Experimentally, bulk AlAs (zincblende, F-43m) has a smallest direct gap of 3.14 eV (300 K, transmission). Within GLLB-SC, the (10-10) surface of wurtzite AlAs (space group P63mc) (10.5 Å film) is found to have a theoretical smallest valence-to-conduction band gap at the same k-point of 2.930 eV.
When CdTiO3 (R-3) is measured, the density is 5.8 g/cm³ (ilmenite) and a = 5.26, c = 14.94 Å (E2_2 (ilmenite type)). ilmenite CdTiO3 was studied in PBEsol, where its crystal density equals 5.873 g/cm³, its average nearest-neighbor distance equals 1.950 Å, its unit cell dimension a equals 5.242 Å, its c-axis lattice parameter equals 14.85 Å and its mean interatomic distance between titanium and its 6 nearest neighbouring atoms equals 1.981 Å.